First-principles data

rev-vdW-DF2 predicts that a 4-layer stack of BN in Ab Ca Ab Ba stacking (sites lettered from the bottom, anions in capitals) (remark: not checked against measurements) has an absolute VBM position (referenced to the vacuum above) of -5.947 eV and an E_CBM − E_vac (top side) of -1.722 eV.

rev-vdW-DF2 predicts that a 2 QL α-In2Se3 film (AcBbA BcCaB from bottom to top, four-coordinate sides face to face) (εxx = εyy = +4%, atomic planes listed from the bottom, A/B/C for anions and a/b/c for cations) (remark: not checked against measurements) has an absolute VBM position (referenced to the vacuum above) of -6.626 eV and an E_CBM − E_vac (top side) of -6.265 eV.

HSE06 on r2SCAN+rVV10 geometries predicts that a 5-layer stack of WS2 in AbA BcB CbC BaB AcA stacking (site order: bottom to top, uppercase = anion) (remark: not checked against measurements) has an E_VBM(Γ) − E_vac (top side) of -5.602 eV, a wavefunction weight on layer 1 from the bottom at the valence band edge Ev of 2 %, a wavefunction weight on layer 2 from the bottom at the valence band edge Ev of 14 %, a wavefunction weight on layer 3 from the bottom at the valence band edge Ev of 32 %, a wavefunction weight on layer 4 from the bottom at the valence band edge Ev of 38 % and a wavefunction weight on layer 5 from the bottom at the valence band edge Ev of 13 %.

rev-vdW-DF2 with spin-orbit coupling predicts that a 7-layer MoS2 slab with the stacking sequence AbA-BcB-CaC-AbA-BcB-CaC-AbA (site order: bottom to top, uppercase = anion) (remark: not checked against measurements) has an E_VBM(Γ) − E_vac (top side) of -5.618 eV, a wavefunction weight on layer 1 from the bottom at the valence band edge Ev of 0.00 %, a wavefunction weight on layer 2 from the bottom at the valence band edge Ev of 0.00 %, a wavefunction weight on layer 3 from the bottom at the valence band edge Ev of 1 %, a wavefunction weight on layer 4 from the bottom at the valence band edge Ev of 7 % and a wavefunction weight on layer 5 from the bottom at the valence band edge Ev of 28 %.

optB86b-vdW gives parallel-stacked bilayer WSe2 in AbA BcB registry (site order: bottom to top, uppercase = anion) (remark: not checked against measurements) an absolute VBM position (referenced to the vacuum above) of -5.222 eV and an E_CBM − E_vac (top side) of -3.847 eV.